Computed values

Calculations on an O atom (bonded to 3 In; 2.91 Å from the defect) at an O vacancy holding two H (charge +2; as one H on metal and a hydroxyl; the missing O was bonded to 1 In and 3 Zn; nearest metals In at 1.9 Å, Zn at 2.2 Å, Zn at 2.2 Å, Zn at 2.3 Å and In at 3.3 Å) in amorphous In-Zn oxide (In:Zn = 1:3) with LAK on r2SCAN geometries (remark: such values missed their lab check; a learned potential made the glass) yield a ¹⁷O NMR quadrupolar coupling parameter C_Q of 4.23 MHz. Calculations on an O atom (bonded to 3 In and 1 Ga at 2.02 to 2.28 Å) in amorphous In-Ga mixed oxide with a molar In-to-Ga ratio of 2:1 (melt-quench model no. 7, without defects) with r2SCAN with semicore states (remark: such values missed their lab check; a learned potential made the glass) yield a ¹⁷O NMR quadrupolar coupling parameter C_Q of 1.94 MHz. With LAK on r2SCAN geometries, we obtain for an O atom (bonded to 2 In, 1 Ga and 1 Zn; 2.62 Å from the defect) at an O vacancy (charge +2; the missing O was bonded to 2 In and 2 Zn; nearest metals Zn at 2.2 Å, In at 2.5 Å, Zn at 2.6 Å, In at 2.7 Å and Zn at 3.6 Å) in amorphous In-Ga-Zn oxide (In:Ga:Zn = 3:1:1) (remark: such values missed their lab check; a learned potential made the glass) a ¹⁷O NMR quadrupolar coupling parameter C_Q of 3.69 MHz. With LAK on r2SCAN geometries, we obtain for an O atom (bonded to 2 Ga and 1 Zn; 3.76 Å from the defect) at interstitial H (charge -1; as a hydroxyl; nearest metals Zn at 2.4 Å, Ga at 2.4 Å, Ga at 2.4 Å, Zn at 2.5 Å and Ga at 2.6 Å) in amorphous Ga-Zn mixed oxide with a molar Ga-to-Zn ratio of 2:1 (remark: such values missed their lab check; a learned potential made the glass; metals trap two of the electrons; includes a lasting rearrangement of the glass) a ¹⁷O NMR quadrupolar coupling parameter C_Q of 4.70 MHz. With HSE06 on r2SCAN geometries, we obtain for an O atom (bonded to 3 In and 1 Ga; 3.30 Å from the defect) at an O vacancy holding two H (charge +2; as one H on metal and a hydroxyl; the missing O was bonded to 3 In and 1 Ga; nearest metals In at 2.1 Å, Ga at 2.2 Å, In at 2.2 Å, In at 2.5 Å and In at 3.4 Å) in amorphous In-Ga mixed oxide with a molar In-to-Ga ratio of 3:1 (remark: such values missed their lab check; a learned potential made the glass) a ¹⁷O NMR quadrupolar coupling parameter C_Q of -3.24 MHz. With HSE06 on r2SCAN geometries, we obtain for an O atom (bonded to 1 In and 2 Ga; 3.48 Å from the defect) at an O vacancy (charge 0; the missing O was bonded to 1 In, 1 Ga and 2 Zn; nearest metals Zn at 1.7 Å, In at 1.7 Å, Zn at 1.8 Å, Ga at 2.4 Å and Ga at 3.6 Å) in a-In–Ga–Zn–O with cation ratio In:Ga:Zn = 1:4:1 (remark: such values missed their lab check; a learned potential made the glass) a ¹⁷O NMR quadrupolar coupling parameter C_Q of 5.57 MHz. Calculations on an O atom (bonded to 1 In and 3 Ga; 2.74 Å from the defect) at an O vacancy holding one H (charge +1; as H on metal; the missing O was bonded to 2 In and 1 Ga; nearest metals Ga at 1.9 Å, In at 2.7 Å, Ga at 3.0 Å, Ga at 3.2 Å and In at 3.2 Å) in amorphous In-Ga mixed oxide with a molar In-to-Ga ratio of 1:2 with HSE06 on r2SCAN geometries (remark: such values missed their lab check; a learned potential made the glass) yield a ¹⁷O NMR quadrupolar coupling parameter C_Q of 2.65 MHz. With LAK on r2SCAN geometries, we obtain for an O atom (bonded to 3 Ga; 2.81 Å from the defect) at an O vacancy holding two H (charge +2; as one H on metal and a hydroxyl; the missing O was bonded to 3 Ga; nearest metals Ga at 1.9 Å, Ga at 2.3 Å, Ga at 2.5 Å, Ga at 2.7 Å and Ga at 2.9 Å) in amorphous Ga2O3 (remark: such values missed their lab check; a learned potential made the glass) a ¹⁷O NMR quadrupolar coupling parameter C_Q of 4.63 MHz. Calculations on an O atom (bonded to 2 In and 2 Zn at 1.94 to 2.24 Å) in amorphous In-Zn mixed oxide with a molar In-to-Zn ratio of 1:2 (melt-quench model no. 5, without defects) with r2SCAN with semicore states (remark: such values missed their lab check; a learned potential made the glass) yield a ¹⁷O NMR quadrupolar coupling parameter C_Q of 1.74 MHz. With HSE06 on r2SCAN geometries, we obtain for an O atom (bonded to 2 In and 1 Zn; 3.61 Å from the defect) at an O vacancy (charge +2; the missing O was bonded to 2 Ga and 1 Zn; nearest metals Zn at 2.1 Å, Ga at 2.4 Å, Zn at 2.9 Å, Ga at 2.9 Å and In at 3.1 Å) in amorphous InGaZnO$_4$ (remark: such values missed their lab check; a learned potential made the glass) a ¹⁷O NMR quadrupolar coupling parameter C_Q of 4.09 MHz. With LAK on r2SCAN geometries, we obtain for an O atom (bonded to 3 In and 1 Zn; 3.09 Å from the defect) at interstitial H (charge +1; as a hydroxyl; nearest metals Zn at 2.4 Å, In at 2.6 Å, In at 2.7 Å, In at 2.8 Å and Zn at 2.8 Å) in amorphous In-Zn mixed oxide with a molar In-to-Zn ratio of 5:1 (remark: such values missed their lab check; a learned potential made the glass) a ¹⁷O NMR quadrupolar coupling parameter C_Q of 4.12 MHz. Calculations on an O atom (bonded to 1 In and 3 Zn; 3.56 Å from the defect) (the lower in coupling of 2 such) at interstitial H (charge -1; as a hydroxyl; nearest metals Zn at 2.3 Å, Zn at 2.6 Å, In at 2.7 Å, In at 2.9 Å and In at 2.9 Å) in amorphous In-Ga-Zn oxide (In:Ga:Zn = 5:1:6) with LAK on r2SCAN geometries (remark: such values missed their lab check; a learned potential made the glass; it may ionize in a larger cell; metals trap two of the electrons, and in HSE06 such forms are almost never as stable as charge +1; includes a lasting rearrangement of the glass) yield a ¹⁷O NMR quadrupolar coupling parameter C_Q of -1.80 MHz.